RPBE//rev-vdW-DF2 run on bromine-assisted abstraction HCOOH* + Br* → HCOO* + HBr* on Mo(110) precovered with 5.3 Br per nm², in-plane cell area 1.12 nm² (remark: the layer rearranges into a higher form than its reference, and a lower one may exist) finished: E_act vs. separately adsorbed reactants = 1.19 eV, reverse Ea relative to isolated adsorbed products = 0.51 eV, transition-state energy relative to that on the clean surface, both referenced to the gas phase = 1.32 eV
RPBE//rev-vdW-DF2 run on *Ru(CH2CHCH2)2 + *O → *Ru(CH2CHCH2) + *CH2CHCH2O on Ru(0001) (remark: the path may rise further; a lower path, on which other bonds change too, may exist; the barrier may be far too high, as the path may not begin at the reactant's lowest pose; only an estimate, as no saddle converged) finished: E_act vs. separately adsorbed reactants = 1.37 eV
r²SCAN+rVV10//rev-vdW-DF2 run on *CH3C(O)CHCHCHCH + *O → *CH2C(O)CHCHCHCH + *OH on Rh(111) (remark: the same calculation in rev-vdW-DF2 missed its lab check; the barrier may be too low, as DFT didn't follow the whole path; the slab's lower magnetic state isn't used) finished: E_act vs. separately adsorbed reactants = 1.12 eV
r²SCAN+rVV10//rev-vdW-DF2 run on WOCl4* + AlH2* → WOCl3* + AlH2Cl* on W(110) (remark: the same calculation in rev-vdW-DF2 missed its lab check; close to its periodic image, so may depend on the cell's size; the barrier may be far too high, as the path may not begin at the reactant's lowest pose; only an estimate, as no saddle converged) finished: E_act vs. separately adsorbed reactants = 0.76 eV
optB88-vdW//rev-vdW-DF2 run on *CH3NC(CH3)NC + *O → *CH2NC(CH3)NC + *OH on Ir(111) (remark: the same calculation in rev-vdW-DF2 missed its lab check) finished: E_act vs. separately adsorbed reactants = 1.28 eV
rev-vdW-DF2 run on reaction of adsorbed Al(CH3)3Cl with adsorbed TiCl3 to give adsorbed Al(CH3)2Cl and adsorbed Ti(CH3)Cl3 on Al-terminated γ-TiAl(110) (remark: this method missed its lab check; the saddle is only one stage's, and another may be higher; DFT didn't follow the whole path) finished: E_act vs. separately adsorbed reactants = 0.03 eV
optB88-vdW//rev-vdW-DF2 run on NH3* + Br* → NH2* + HBr* on Al-terminated Al3Ti(110) (remark: the same calculation in rev-vdW-DF2 missed its lab check; a lower path, on which other bonds change too, may exist; a lower minimum lies just before the saddle) finished: E_act vs. separately adsorbed reactants = 1.43 eV
r²SCAN+rVV10//rev-vdW-DF2 run on the reaction CuI* + Al* → AlI* + Cu* on Al-terminated θ-CuAl2(001) (remark: the same calculation in rev-vdW-DF2 missed its lab check; the saddle is only one stage's, and another may be higher; a lower minimum lies just before the saddle; DFT didn't follow the whole path; the top lies below the separated reactants or products) finished: E_act vs. separately adsorbed reactants = 0.28 eV